Computed values

Calculations on the reaction O-H* + HfCp2Cl2 → O-Hf(C5H5)2Cl* + HCl (HfCp2Cl2 = dichlorobis(cyclopentadienyl)hafnium) at a full inhibitor layer of acetic acid (bound by AcOH + OH* → C2H3O2* + H2O; 3.4 per nm²), less one molecule per cell, on amorphous SiO2 surface bearing 4.1 OH groups per nm² (1.45 nm² cell) with r2SCAN+rVV10 (remark: not checked against measurements; one patch of a glass that a learned potential made; the separated products may be too high; the slab has a lower form) yield a reaction energy (from the separated reactants to the separated products) of -0.02 eV.
Calculations on the CH2CHCH2* + O* → CH2CHCH* + OH* step on the (110) surface of Mo with rev-vdW-DF2 (remark: not checked against measurements) yield a reaction energy (each species adsorbed separately) of 0.74 eV.
Calculations on the H-transfer step from adsorbed H2O2 to the Cu(111) surface, H2O2* → OOH* + H* with RPBE//rev-vdW-DF2 (remark: not checked against measurements) yield a reaction energy (each species adsorbed separately) of 0.23 eV.
Calculations on the elementary step RhF5* + AlH3F* → RhHF5* + AlH2F* on Al/Rh-terminated RhAl(110) with optB88-vdW//rev-vdW-DF2 (remark: this method puts whole depositions too far uphill; the surface itself rearranges) yield a reaction energy (each species adsorbed separately) of 1.52 eV.
With r2SCAN+rVV10//rev-vdW-DF2, we obtain for the reaction Ta((CH3)3CN)(N(CH3)2)3(NH)* → Ta((CH3)3CN)(N(CH3)2)3* + NH* on N-terminated ε-TaN(10-11) (remark: this method puts whole depositions too far uphill) a reaction energy (each species adsorbed separately) of -0.56 eV.
Calculations on the reaction [C6H13S]* + Hf(NMe2)4 → NMe2* + [C6H13S]Hf(NMe2)3 (Hf(NMe2)4 = tetrakis(dimethylamido)hafnium) at a full inhibitor layer of hexanethiol (bound by HexSH + OH* → C6H13S* + H2O; 4.2 per nm²), less one molecule per cell, on amorphous HfO2 with 6.7 OH per nm² (1.19 nm² cell) with r2SCAN+rVV10 (remark: not checked against measurements; one patch of a glass that a learned potential made; the separated products may be too high) yield a reaction energy (from the separated reactants to the separated products) of 0.06 eV.
Calculations on AlH(acac)(ads) → AlH(ads) + acac(ads) on Ir(111) (acac: acetylacetonate) with rev-vdW-DF2 (remark: this method puts whole depositions too far uphill) yield a reaction energy (each species adsorbed separately) of 1.58 eV.
With r2SCAN+rVV10, we obtain for the reaction HfI4 → HfI4* (between the inhibitors) at a full inhibitor layer of 3-hexyne (bound by hexyne → C6H9* + ½ H2; 3.2 per nm²), less one molecule per cell, on pristine Ru(0001) (1.57 nm² cell) (remark: not checked against measurements; the inhibitors move aside, over an unknown barrier) a reaction energy (from the separated reactants to the adsorbed products) of -3.24 eV.
Calculations on the reaction Si-Si + H2O → Si-OH + H-Si of one molecule with one Si-Si bond in hydrogenated amorphous silicon, with 10% H (modelled as H12Si108) (lowest found in a search over such bonds) with r2SCAN+rVV10 (remark: this method missed its lab check on reaction energies; a learned potential made the glass; some cells of the glass have a lower form; includes a settling of the glass itself) yield a reaction energy (from the free gas and the empty glass, negative if favourable) of -2.00 eV.
Calculations on the reaction between surface-bound SiCl and H that leaves HCl and Si adsorbed on a PtSi(011) surface terminated by silicon (Miller indices for b < a < c) with r2SCAN+rVV10//rev-vdW-DF2 (remark: not checked against measurements) yield a reaction energy (each species adsorbed separately) of 1.82 eV.
With optB88-vdW//rev-vdW-DF2, we obtain for the reaction AlH2(Me-amd)* → AlH(Me-amd)* + H* on Al-terminated RuAl(100) (Me-amd: N,N'-dimethylacetamidinate) (remark: this method puts whole depositions too far uphill) a reaction energy (each species adsorbed separately) of 0.52 eV.
Calculations on the reaction SiH2* → SiH* + H* (decomposition of an adsorbed fragment; the group's H moves to a surface Ge atom that is two bonds from its site) bridging the two atoms of one dimer (Ge and Ge) on otherwise clean Ge(001)-2×1, strained by −1.5% in its plane (2.48 nm² cell) with HSE06-D3(BJ)//r2SCAN+rVV10 (remark: not checked against measurements) yield a reaction energy of 0.33 eV.
Calculations on Si(CH3)(CHCH2)* dissociation into SiCH3* and CH2CH* on the Al-terminated θ-CuAl2(001) surface with r2SCAN+rVV10//rev-vdW-DF2 (remark: not checked against measurements) yield a reaction energy (each species adsorbed separately) of -0.31 eV.
With rev-vdW-DF2, we obtain for the reaction H2* + Cl* → HCl* + H* on Al/Ni-terminated NiAl(110) precovered with 8.5 Cl per nm² (0.94 nm² cell) (remark: not checked against measurements) a reaction energy (each species adsorbed separately) of 0.32 eV.
Calculations on the reaction O-H* + MoO2Cl2 → O-MoO2Cl* + HCl (first ligand exchange) on GaN(0001), with OH on three in four of the top Ga atoms and H2O on the rest (1.05 nm² cell) with rev-vdW-DF2//r2SCAN+rVV10 (remark: not checked against measurements; the polar slab has an unscreened field) yield a reaction energy (from the separated reactants to the separated products, at the best site found) of -0.65 eV.
With rev-vdW-DF2, we obtain for the surface reaction SiI2N(C(CH3)(NCH3))(CH3)(ads) → Me-amd(ads) + SiI2(ads) on CoSi2(111) (Si termination) (Me-amd: N,N'-dimethylacetamidinate) (remark: not checked against measurements) a reaction energy (each species adsorbed separately) of 0.21 eV.
Calculations on the reaction MoOF4 → MoOF3* + F* on bare Co(0001) (0.84 nm² cell) with rev-vdW-DF2//r2SCAN+rVV10 (remark: not checked against measurements) yield a reaction energy (from the separated reactants to the adsorbed products, with the surface annealed) of -1.52 eV.
With rev-vdW-DF2//r2SCAN+rVV10, we obtain for the reaction SiMe2(tBu)(NMe2) → SiMe2(tBu)* + NMe2* (SiMe2(tBu)(NMe2) = (tert-butyl)(dimethylamino)dimethylsilane) on amorphous Al2O3 with 7.2 OH per nm² (1.11 nm² cell) (remark: not checked against measurements; one patch of a glass that a learned potential made; other bonds change too; the slab has a lower form) a reaction energy (from the separated reactants to the adsorbed products) of -0.77 eV.
With RPBE//rev-vdW-DF2, we obtain for N atom transfer from adsorbed CH3C(CH)N to the Si-terminated Mo3Si(110) surface, leaving CH3CCH* (remark: not checked against measurements) a reaction energy (each species adsorbed separately) of 0.74 eV.
With r2SCAN+rVV10, we obtain for the reaction Ru(dmbd)(CO)3 → Ru(dmbd)(CO)2* + CO* (Ru(dmbd)(CO)3 = tricarbonyl(2,3-dimethylbutadiene)ruthenium) on pristine W(110) (1.13 nm² cell) (remark: not checked against measurements) a reaction energy (from the separated reactants to the adsorbed products) of -5.56 eV.
Calculations on the etch step (*Si)2GeF2 + H(g) → (*Si)GeHF2 + *Si• (H• breaking the Ge-Si back bond, from the Ge side; once the site has reacted with 1 F2) on Si0.5Ge0.5(100)-(2×1), with one F on each dimer atom (at a site where one Ge atom starts bonded to F at 1.72, F at 1.77, Si at 2.39, Si at 2.40 Å, 1.22 nm² cell) with HSE06-D3(BJ)//r2SCAN+rVV10 (remark: not checked against measurements; one random arrangement of the alloy) yield a reaction energy (from the separated reactants to the product) of -1.12 eV.
Calculations on the surface reaction SiH2I2* → SiHI2* + H* on the Si-terminated IrSi(011) surface (axes b < a < c) with r2SCAN+rVV10//rev-vdW-DF2 (remark: not checked against measurements) yield a reaction energy (each species adsorbed separately) of -2.06 eV.
With r2SCAN+rVV10, we obtain for the reaction SiH2(g) → SiH2* (addition to dangling bonds; one Si atom bonds to the bare site) at a bare Si atom on 4H-SiC(0001), otherwise H-terminated (a neighbouring Si bears H, 0.98 nm² cell) (remark: not checked against measurements; a structure isn't fully relaxed) a reaction energy (from the separated reactants to the product) of -2.79 eV.
With r2SCAN on r2SCAN+rVV10 geometries, we obtain for the reaction Y-O + H2O → Y-OH + H-O of one molecule with one Y-O bond in Y2O3 (amorphous) (mean over 3 typical bonds) (remark: the same calculation in r2SCAN+rVV10 missed its lab check on reaction energies; a learned potential made the glass; the search is unsure in glasses with a metal; many such bonds gave no path; at some sites the attacked bond doesn't fully break) a reaction energy (from the free gas and the empty glass, negative if favourable) of -0.59 eV.
With rev-vdW-DF2, we obtain for I atom transfer from adsorbed SiF2I to the Si-terminated NbSi2(10-12) surface, leaving SiF2* (remark: not checked against measurements) a reaction energy (each species adsorbed separately) of -0.35 eV.
Calculations on the reaction CH2* → CH* + H* (decomposition of an adsorbed fragment; the group's H moves to a surface Si atom that is bonded to its site) bridging neighbouring atoms of two dimers in one row (Si and Si) on otherwise bare Si(001)-(2×1) (2.36 nm² cell) with RPBE//r2SCAN+rVV10 (remark: not checked against measurements; a state with two lone dangling bonds may have a lower, spin-polarized form) yield a reaction energy of 0.70 eV.
With optB88-vdW//rev-vdW-DF2, we obtain for the reaction TiCpCl3* + Si* → TiCpCl2* + SiCl* on Si-terminated C49-TiSi2(021) (axes a < c < b) (remark: this method puts whole depositions too far uphill; the surface itself rearranges) a reaction energy (each species adsorbed separately) of -1.66 eV.
Calculations on the surface step AlH3Cl* + TaCl4* → TaHCl4* + AlH2Cl* on the aluminum-terminated (110) face of Al3Ta with r2SCAN+rVV10//rev-vdW-DF2 (remark: this method puts whole depositions too far uphill; the program warned about an electronic state) yield a reaction energy (each species adsorbed separately) of 0.23 eV.
Calculations on I atom transfer from adsorbed SiBrI3 to the Si-terminated TaSi2(10-12) surface, leaving SiBrI2* with optB88-vdW//rev-vdW-DF2 (remark: not checked against measurements; the surface itself rearranges) yield a reaction energy (each species adsorbed separately) of -1.62 eV.
Calculations on the reaction CH3OH* → CH3* + OH* on Pt(111) with optB88-vdW//rev-vdW-DF2 (remark: not checked against measurements) yield a reaction energy (each species adsorbed separately) of 0.25 eV.
Calculations on the reaction Co(CH2CHCH2)* → Co* + CH2CHCH2* on Co/Si-terminated CoSi(100) precovered with 8.5 SiCl per nm² (1.17 nm² cell) with rev-vdW-DF2 (remark: this method puts whole depositions too far uphill; the layer rearranges into a higher form than its reference, and a lower one may exist; the program warned about an electronic state; an adsorbed state may be short-lived; the search may have missed a lower arrangement of the layer) yield a reaction energy (each species adsorbed separately) of 0.23 eV.
Calculations on the reaction Sc(cyclo[CCHCHCHCH])Cp2* → ScCp2* + cyclo[CCHCHCHCH]* on Al/Sc-terminated Al3Sc(111) with rev-vdW-DF2 (remark: this method puts whole depositions too far uphill; the surface itself rearranges) yield a reaction energy (each species adsorbed separately) of 0.21 eV.